Calculated properties

* TiZr2HfSe8 in C2/m, monoclinic: HSE06+D3 mean Hf–neighbor distance (6 nearest neighbors) 2.654 angstrom, mean Zr–neighbor distance (6 nearest neighbors) 2.673 angstrom
* Ga3InCu in P2_1/m, monoclinic, (010) face, 7.8 Å film: DFT (LDA) DOS within ~0.2 eV of E_F 0.390 states/eV per atom
* Hf2N2O in P2_1/m, monoclinic, (010) face, 3.4 Å film: HISS calculated bandgap 3.88 eV
* Sb8Se3 in C2/m, monoclinic, neutral vacant Sb site (site 3 of 4), 44-atom cell: r2SCAN+rVV10 DOS within ~0.4 eV of E_F 0.220 states/eV per atom
* Al2Ga2InSb5 in Cm, monoclinic, (010) face, 8.8 Å film: DFT-PBEsol conduction band minimum below the vacuum level 4.05 eV
* InBPSb in P3m1, trigonal: PBEsol+D3 cell volume per atom 21.4 A^3/atom
* 2H-molybdenum ditelluride, Mo-site Ir, 1 in 8: hybrid DFT (HSE06) (remark: doubtful: it includes the strain energy of another functional's geometry) substitution energy E_sub 1.44 eV
* AgSbSeS2 in Cm, monoclinic: DFT (r2SCAN) cell volume per atom 25.6 A^3/atom